HSE06 hybrid DFT run on Al0.67Sc0.33N (wurtzite), Y content 8.33% of cation sites, zero stress, one Al28Sc16Y4N48 special quasirandom structure (SQS) (remark: the same calculation in r2SCAN+rVV10 missed its lab check) finished: ε∞ (E ⊥ c) = 4.93, electronic contribution-only relative permittivity ε∞,33, 3 ∥ c = 5.11
r2SCAN meta-GGA run on wurtzite AlN with 4.17% Sr and 4.17% Ge on the cation sublattice, zero stress, one Al44Sr2Ge2N48 special quasirandom structure (SQS) (remark: the same calculation in r2SCAN+rVV10 missed its lab check) finished: ε∞ (E ⊥ c) = 4.35, electronic contribution-only relative permittivity ε∞,33, 3 ∥ c = 4.51
DFT (PBEsol) run on wurtzite GaN with 16.7% Ca and 16.7% Si on the cation sublattice, (0001) layer biaxially strained by -2%, one Ga32Ca8Si8N48 quasirandom cell, no configurational averaging (remark: the same calculation in r2SCAN+rVV10 missed its lab check) finished: ε∞ (E ⊥ c) = 5.72, electronic contribution-only relative permittivity ε∞,33, 3 ∥ c = 5.96
r2SCAN meta-GGA run on wurtzite AlN with Ca on 8.33% of the cation sites and Ti on 8.33% of the cation sites, (0001) film at +3% biaxial strain, one quasi-random Al40Ca4Ti4N48 cell (remark: the same calculation in r2SCAN+rVV10 missed its lab check) finished: ε∞ (E ⊥ c) = 4.78, electronic contribution-only relative permittivity ε∞,33, 3 ∥ c = 5.04
r²SCAN+rVV10 run on wurtzite-structure AlN with 6.25% anion-site occupancy by oxygen and 2.08% charge-compensating metal-site vacancies, (0001)-oriented layer strained +1% along both in-plane axes, Al47N45O3 cell (remark: this method missed its lab check) finished: ε∞ (E ⊥ c) = 4.11, electronic contribution-only relative permittivity ε∞,33, 3 ∥ c = 4.27
r2SCAN meta-GGA run on wurtzite-type Zn0.67Mg0.33O containing Y at 4.17% of cation sites and charge-balancing cation vacancies at 2.08% of cation sites, zero stress, one Zn29Mg16Y2O48 special quasirandom structure (SQS) (remark: the same calculation in r2SCAN+rVV10 missed its lab check) finished: ε∞ (E ⊥ c) = 3.59, electronic contribution-only relative permittivity ε∞,33, 3 ∥ c = 3.65
r2SCAN meta-GGA run on Ga0.75Sc0.25N (wurtzite), In content 12.5% of cation sites, zero stress, one Ga30Sc12In6N48 special quasirandom structure (SQS) (remark: the same calculation in r2SCAN+rVV10 missed its lab check) finished: ε∞ (E ⊥ c) = 5.81, electronic contribution-only relative permittivity ε∞,33, 3 ∥ c = 6.00
DFT-LDA run on wurtzite-type ZnO containing Al at 12.5% of cation sites and charge-balancing cation vacancies at 6.25% of cation sites, zero stress, one Zn39Al6O48 special quasirandom structure (SQS) (remark: the same calculation in r2SCAN+rVV10 missed its lab check) finished: ε∞ (E ⊥ c) = 4.34, electronic contribution-only relative permittivity ε∞,33, 3 ∥ c = 4.42
r2SCAN meta-GGA run on wurtzite-type Zn0.67Mg0.33O containing In at 8.33% of cation sites and charge-balancing cation vacancies at 4.17% of cation sites, zero stress, one Zn26Mg16In4O48 special quasirandom structure (SQS) (remark: the same calculation in r2SCAN+rVV10 missed its lab check) finished: ε∞ (E ⊥ c) = 3.66, electronic contribution-only relative permittivity ε∞,33, 3 ∥ c = 3.74
HSE06 hybrid DFT run on Mg-doped wurtzite Al0.75Sc0.25N with 6.25% cation substitution and compensating N vacancies on 2.08% of N sites, zero stress, one Al33Sc12Mg3N47 special quasirandom structure (SQS) (remark: the same calculation in r2SCAN+rVV10 missed its lab check) finished: ε∞ (E ⊥ c) = 4.63, electronic contribution-only relative permittivity ε∞,33, 3 ∥ c = 4.85
DFT-LDA run on wurtzite ZnO with Ga on 4.17% of the cation sites and compensating vacancies on 2.08% of the cation sites, stress-free, one quasi-random Zn45Ga2O48 cell (remark: the same calculation in r2SCAN+rVV10 missed its lab check) finished: ε∞ (E ⊥ c) = 4.96, electronic contribution-only relative permittivity ε∞,33, 3 ∥ c = 5.01
DFT-LDA run on wurtzite GaN with 4.17% Li and 8.33% Ti on the cation sublattice, zero stress, one Ga42Ti4Li2N48 special quasirandom structure (SQS) (remark: the same calculation in r2SCAN+rVV10 missed its lab check) finished: ε∞ (E ⊥ c) = 6.01, electronic contribution-only relative permittivity ε∞,33, 3 ∥ c = 6.22